First-principles data

PbFe$_{2}$S$_{4}$ (lead iron sulfide) (space group No. 87) by PBEsol => Voigt–Reuss–Hill shear modulus 11.73 GPa, polycrystalline Young's modulus (Hill) 31.47 GPa, max. atomic spin moment m$_{s}$ 1.973 μB, VRH Poisson's ratio 0.341, longitudinal acoustic velocity (polycrystalline average) 2.977 km s⁻¹, polycrystalline shear wave velocity 1.461 km s⁻¹
intermetallic BaTiIrIn (space group No. 216) by r2SCAN => formation energy 0.2 eV/atom
Mg5InZn (space group P4/mmm) by optB86b-vdW => V/N 22 A^3/atom
CaClI (space group P3m1) by AFQMC => atomization energy per atom 3.801 eV/atom